First-principles data

Q: What does ωB97X-D3(BJ) give for the transition state of the gas-phase ligand metathesis of WF6 with BH3 yielding WHF5 and BH2F (2-step reaction in the singlet state, step 1)?
A: The W–F distance (bond broken in the reaction) is 1.91 Å, the tungsten-fluorine bond order from Mayer analysis for the bond that the reaction breaks is 0.80, the B–H distance (bond broken in the reaction) is 1.21 Å, the boron-hydrogen bond order from Mayer analysis for the bond that the reaction breaks is 0.88, the W–H distance (bond formed in the reaction) is 2.63 Å and the W–H Mayer BO (bond made in the reaction) is 0.10.

Task: estimate the ωB97X-D3(BJ) result for the transition state for the gas-phase protolysis reaction WOF4 + N2H4 → WO(NH2NH)F3 + HF (along the singlet reaction coordinate).
Answer: breaking W–F bond length 2.30 Å, breaking-bond W-F MBO 0.30, breaking H–N bond length 1.33 Å, breaking-bond H-N MBO 0.37, incipient W–N bond distance 2.11 Å and Mayer bond order of the forming W-N bond 1.25

Task: estimate the ωB97X-D3(BJ) result for the first-order saddle point along the gas-phase silylation pathway from WF6 + SiHCl3 to W(SiCl3)F5 + HF (along the singlet reaction coordinate).
Answer: breaking W–F bond length 2.12 Å, breaking-bond W-F MBO 0.53, breaking H–Si bond length 1.81 Å, breaking-bond H-Si MBO 0.30, incipient W–Si bond distance 2.85 Å and Mayer bond order of the forming W-Si bond 0.55

Q: What does PBE0-D3(BJ) give for gaseous WF2Cl4?
A: The central-atom-to-ligand W-F distance is 1.839 Å, the central-atom-to-ligand W-Cl distance is 2.277 Å, the IAO atomic charge at the W center is 1.72 e and the q_Bader(W), central atom is 2.94 e.

Task: estimate the ωB97X-D3(BJ) result for the transition state of the gas-phase ligand metathesis of WOF4 with AlH3 yielding WH(O)F3 and AlH2F (2-step reaction in the singlet state, step 2).
Answer: W–F distance (bond broken in the reaction) 2.39 Å, tungsten-fluorine bond order from Mayer analysis for the bond that the reaction breaks 0.15, Al–H distance (bond broken in the reaction) 2.99 Å, aluminum-hydrogen bond order from Mayer analysis for the bond that the reaction breaks 0.00, W–H distance (bond formed in the reaction) 1.73 Å and W–H Mayer BO (bond made in the reaction) 0.92

Q: What does ωB97X-D3(BJ) give for gaseous WF4Cl⁺ (singlet, cation of: chlorotetrafluorotungsten)?
A: The W(center)–F(ligand) distance is 1.802 Å, the distance between W and Cl is 2.143 Å, the smallest angle between W–Cl and W–F bonds at the same W atom is 105 deg, the max. bond angle Cl-W-F is 107 deg, the F-W-F bond angle (min.) is 86 deg and the widest F–W–F angle is 150 deg.

Q: What does ωB97X-D3(BJ) give for the homogeneous gas-phase protolytic reaction between WOF4 and CH3OH producing WO(CH3O)F3 and HF?
A: The reacting W-F bond length in reactant 1 is 1.85 Å, the MBO of the reacting W–F bond in reactant 1 is 1.02, the Hirshfeld atomic charge on tungsten in reactant 1 is 1.01 e, the length of the reacting H–O bond in the second reactant is 0.96 Å and the Mayer bond index for the H-O bond that reacts in the second reactant is 0.98.

Task: estimate the ωB97X-D3(BJ) result for the gas-phase ligand exchange WOF4 + AlH(CH3)2 → WH(O)F3 + Al(CH3)2F.
Answer: reacting W-F bond length in reactant 1 1.85 Å, MBO of the reacting W–F bond in reactant 1 1.02, Hirshfeld atomic charge on tungsten in reactant 1 1.01 e, length of the reacting Al–H bond in the second reactant 1.59 Å, Mayer bond index for the Al-H bond that reacts in the second reactant 0.94 and Hirshfeld (stockholder) charge of aluminum in the second reactant 0.55 e

Q: What does ωB97X-D3(BJ) give for gaseous WF2(OH)⁺ (singlet, cation of: difluoro(hydroxo)tungsten) (remark: a ground state's spin is unsure)?
A: The W(center)–F(ligand) distance is 1.790 Å, the distance between W and O is 1.760 Å, the F–W–F angle is 119 deg and the F-W-O bond angle is 120 deg.

Task: estimate the ωB97X-D3(BJ) result for the gas-phase reaction WF6 + cyclo[OSiH2OSiH2] → W(OSiH2OSiH2F)F5 (second reactant: a molecular model of a siloxane ring of two Si; surface modeled: silica).
Answer: reacting W-F bond length in reactant 1 1.84 Å, MBO of the reacting W–F bond in reactant 1 1.09, Hirshfeld atomic charge on tungsten in reactant 1 0.99 e, length of the reacting Si–O bond in the second reactant 1.68 Å, Mayer bond index for the Si-O bond that reacts in the second reactant 1.06 and Si Hirshfeld charge (reaction site, second reactant) 0.5 e

Q: What does ωB97X-D3(BJ) give for gaseous WF4(OH)⁺ (singlet, cation of: tetrafluoro(hydroxo)tungsten)?
A: The W(center)–F(ligand) distance is 1.805 Å, the distance between W and O is 1.752 Å, the F-W-F bond angle (min.) is 86 deg, the widest F–W–F angle is 150 deg, the smallest angle between W–F and W–O bonds at the same W atom is 105 deg and the max. bond angle F-W-O is 107 deg.